Simulation summary

GaN (gallium mononitride), P–N complex (P_{N}–N_{i}), charge +1, C1 symmetry, local vibrational mode: the highest of 6 found about its light atoms | r²SCAN | harmonic wavenumber shift Δν for ¹⁵N-for-¹⁴N substitution at one nitrogen atom 1.74 Å from the defect's phosphorus -9.0 cm⁻¹
molybdenite (moly disulfide) (P6_3/mmc), Cl–H complex (Cl_{S}–H_{i}), 2H polytype, at the measured lattice, charge -1, Cs symmetry, local vibrational mode: the 2nd highest of 4 | r²SCAN | harmonic frequency shift on replacing the defect's hydrogen with deuterium -345.5 cm⁻¹ | ν(H)/ν(D) (harmonic, H → D at the defect) 1.404
zinc-blende GaAs (F-43m), B on Ga's site next to Sn on Ga's site, charge +1, Cs symmetry, local vibrational mode: the 3rd highest of 3 | r²SCAN | change in harmonic wavenumber when the defect's boron-11 atom is replaced by boron-10 22.1 cm⁻¹
alpha-quartz GeO2 (P3121), Y on Ge's site next to interstitial H, charge 0, C1 symmetry, local vibrational mode: the 3rd highest of 4, mostly of atoms other than the defect's H, in a phonon gap | r²SCAN (remark: its lab check passed, but had no case like this) | harmonic frequency shift on replacing the defect's hydrogen with deuterium -21.5 cm⁻¹ | ν(H)/ν(D) (harmonic, H → D at the defect) 1.033 | harmonic wavenumber shift Δν for ¹⁸O-for-¹⁶O substitution at one oxygen atom 0.98 Å from the defect's hydrogen -26.8 cm⁻¹
3C-carborundum, B–B complex (B_{C}–B_{Si}), 3C polytype, charge +1, C3v symmetry, local vibrational mode: the highest of 2, degenerate, in a phonon gap | r²SCAN (remark: its lab check passed, but had no case like this; a nearby empty level may soften the modes too much; may depend on the cell's size and k-points) | harmonic frequency shift Δω of the defect with a ¹⁰B–¹⁰B pair relative to ¹¹B–¹¹B 5.8 cm⁻¹
A-type lanthanum sesquioxide, Si–Si complex (Si_{La}–Si_{La}), charge 0, C1 but nearly Cs symmetry, local vibrational mode: the highest of 6, mainly a stretch of O-Si | r²SCAN (remark: its lab check passed, but had no case like this) | harmonic isotope shift for ²⁸Si → ³⁰Si at both Si atoms of the defect -13.4 cm⁻¹ | harmonic wavenumber shift Δν for ¹⁸O-for-¹⁶O substitution at one oxygen atom 1.64 Å from the defect's silicon -13.2 cm⁻¹
monoclinic zirconium(IV) oxide (P2_1/c), N–Y complex (N_{O}–Y_{Zr}), charge +4, at a 3-fold site of O, C1 symmetry, local vibrational mode: the 2nd highest of 3, mainly a stretch of O-N | r²SCAN (remark: its lab check passed, but had no case like this; the structure may be metastable in r2SCAN) | harmonic ¹⁴N → ¹⁵N isotope shift for the defect N atom -25.4 cm⁻¹ | harmonic wavenumber shift Δν for ¹⁸O-for-¹⁶O substitution at one oxygen atom 1.27 Å from the defect's nitrogen -23.7 cm⁻¹
HfO2 (hafnium(IV) oxide) (Pca2_1), C–Sr complex (C_{O}–Sr_{Hf}), charge +1, at a 3-fold site of O, C1 symmetry, local vibrational mode: the 2nd highest of 2, an asymmetric O-C-O stretch | r²SCAN (remark: its lab check passed, but had no case like this) | Δω_harm (¹²C→¹³C at defect C) -24.7 cm⁻¹ | harmonic wavenumber shift Δν for ¹⁸O-for-¹⁶O substitution at one oxygen atom 1.42 Å from the defect's carbon -14.0 cm⁻¹
InP (indium monophosphide), Si–vacancy complex (Si_{In}–V_{P}), charge +1, Cs symmetry, local vibrational mode: the 4th highest of 5, in a phonon gap | r²SCAN (remark: its lab check passed, but had no case like this) | ²⁸Si→³⁰Si isotope shift of the harmonic frequency for the defect's Si atom -1.5 cm⁻¹
cubic Y2O3 (Ia-3), Al on Y's site next to F on O's site, charge -1, C1 symmetry, local vibrational mode: the 2nd highest of 2 | r²SCAN (remark: its lab check passed, but had no case like this; the structure may be metastable in r2SCAN; may lie within the host's longitudinal optical band) | harmonic wavenumber shift Δν for ¹⁸O-for-¹⁶O substitution at one oxygen atom 1.82 Å from the defect's aluminum -16.4 cm⁻¹
zinc-blende ZnS, H interstitial, charge -1, C2v symmetry, local vibrational mode: the highest of 3 | r²SCAN | harmonic frequency shift on replacing the defect's hydrogen with deuterium -370.5 cm⁻¹ | ν(H)/ν(D) (harmonic, H → D at the defect) 1.406
Si (elemental silicon), S–N complex (S_{Si}–N_{i}), charge 0, Cs symmetry, local vibrational mode: the highest of 3 | r²SCAN (remark: a nearby empty level may soften the modes too much; may depend on the cell's size and k-points) | harmonic ¹⁴N → ¹⁵N isotope shift for the defect N atom -28.6 cm⁻¹